- NbMoAs₄ [P2/m]: LDA DOS within ~0.4 eV of E_F 0.374 states/eV per atom
- SmCuSi [P6₃/mmc]: HSE06 DOS within ~0.4 eV of E_F 0.703 states/eV per atom, spin polarisation in the vicinity of the Fermi level 70.15 %, maximum atom-resolved spin moment 5.148 μ_B
- AlGa2PAs2 [C2/m]: r2SCAN DOS within ~0.4 eV of E_F 0.430 states/eV per atom, VRH shear modulus G 29.72 GPa, VRH-averaged elastic modulus E 80.03 GPa, ΔH_mix relative to Al₃PAs₂ (Immm) and Ga₃PAs₂ (Immm) 12.24 meV atom⁻¹, Poisson's ratio (Voigt–Reuss–Hill average) 0.346, longitudinal wave velocity of the polycrystalline aggregate 4.874 km s⁻¹
- NdOs₄P₁₂ skutterudite, Fe_Os center, 1 out of 8: r²SCAN+SOC DOS within ~0.4 eV of E_F 0.433 states/eV per atom, net spin magnetisation per cell 6.226 μ_B, maximum atom-resolved spin moment 2.800 μ_B, maximum magnitude of the site-projected orbital moment 0.587 μ_B
- Ca₃Ir₂Zn₃ [Cmcm]: MGGAC DOS within ~0.4 eV of E_F 0.376 states/eV per atom
- TaSn2Se6, sheet: r²SCAN+SOC DOS within ~0.4 eV of E_F 0.235 states/eV per atom
- Ru4BeSn7 [Imma], far pair: r2SCAN DOS within ~0.4 eV of E_F 0.594 states/eV per atom
- AuSn [Pnma], (001) facet, 5.6 Å thin film: HSEsol DOS within ~0.4 eV of E_F 0.435 states/eV per atom
- Ru₂Co₇Cu₇ [P3m1], Fe_Co center (site 6 of 7), 14.3% Fe substitution: TASK DOS within ~0.4 eV of E_F 0.634 states/eV per atom, spin polarisation in the vicinity of the Fermi level -41.57 %, net spin magnetisation per cell 14.1 μ_B, maximum atom-resolved spin moment 3.055 μ_B
- CaAuGa₆ [P4/mmm]: PBEsol DOS within ~0.4 eV of E_F 0.286 states/eV per atom
- CrMn₂AuN [P2], Sb_Au center, 1 out of 6: PBEsol (remark: doubtful) DOS within ~0.4 eV of E_F 0.852 states/eV per atom, spin polarisation in the vicinity of the Fermi level -1.95 %, net spin magnetisation per cell 4.483 μ_B, maximum atom-resolved spin moment 2.671 μ_B
- YbPd2Si2 [I4/mmm], neutral H interstitial, 25-atom cell: revTPSS DOS within ~0.4 eV of E_F 0.484 states/eV per atom
- Zr₂Ru₃In [P4/mmm], neutral In_Ru center (next to 4 In, 6 Ru and 4 Zr), 24-atom host supercell: r2SCAN DOS within ~0.4 eV of E_F 0.300 states/eV per atom
- Sc₃Ir₂Cu [Cmmm], neutral Vac_Ir center, 24-atom host supercell: HSE06 DOS within ~0.4 eV of E_F 0.443 states/eV per atom
- AgInSbS₄ [Imma], Br_S center (next to 1 Ag, 1 In and 2 Sb), 1 out of 16: HSEsol (remark: doubtful: the cells may differ in a second way, such as a distortion that only some of them made, so their differences needn't come from the stated change) DOS within ~0.4 eV of E_F 0.174 states/eV per atom
- Pt₄CuAl₇ [R3m], neutral Cu_Al center (site 1 of 7), 48-atom host supercell: r2SCAN DOS within ~0.4 eV of E_F 0.371 states/eV per atom
- SnReS₄ [Cm]: optB88-vdW DOS within ~0.4 eV of E_F 0.339 states/eV per atom
- Ca₂Pt₃InAl₄ [P-4m2], neutral Vac_Pt center (5-fold site), 30-atom host supercell: rev-vdW-DF2 DOS within ~0.4 eV of E_F 0.482 states/eV per atom
- monoclinic tungsten diphosphide, Ir_W center, 1 out of 12: HISS DOS within ~0.4 eV of E_F 0.162 states/eV per atom
- Hf3Ta2NbC6 [P-1]: HSE06 DOS within ~0.4 eV of E_F 0.227 states/eV per atom
- YRuGa5 [P4/mmm]: HISS DOS within ~0.4 eV of E_F 0.278 states/eV per atom
- VSnSe₄, S_Se center (next to 2 Sn and 1 V) in a sheet, 4.17% S substitution: mBEEF (remark: doubtful: the cells may differ in a second way, such as a distortion that only some of them made, so their differences needn't come from the stated change) DOS within ~0.4 eV of E_F 0.322 states/eV per atom, spin polarisation in the vicinity of the Fermi level 50.08 %, maximum atom-resolved spin moment 1.766 μ_B
- NbMo3C2N2 [P-6m2]: LDA DOS within ~0.4 eV of E_F 0.273 states/eV per atom
- La₂BiO₂ [I4/mmm], Sr_Bi center, 1 out of 5: AM05 DOS within ~0.4 eV of E_F 0.093 states/eV per atom
- VTa₄NbC₆ [P3m1]: PBEsol DOS within ~0.4 eV of E_F 0.355 states/eV per atom
- Sc₁₄Hf₁₄Ir₂₀Pd [R3]: OFR2 DOS within ~0.4 eV of E_F 0.370 states/eV per atom
- Mg₂Pt₆B [Fm-3m]: r2SCAN DOS within ~0.4 eV of E_F 0.465 states/eV per atom
- Y₁₀In₃Te₃ [P-62m], neutral Vac_In center, 32-atom host supercell: PBEsol DOS within ~0.4 eV of E_F 0.891 states/eV per atom
- NbVW₂ [F-43m]: TM DOS within ~0.4 eV of E_F 0.891 states/eV per atom
- Sc5Ga2Sn [Fmmm]: EV93 DOS within ~0.4 eV of E_F 1.058 states/eV per atom
- ZrFeGa₅ [P4/mmm]: HSE06 DOS within ~0.4 eV of E_F 0.283 states/eV per atom
- Zr4Ru [I4/m]: HSE06 DOS within ~0.4 eV of E_F 0.842 states/eV per atom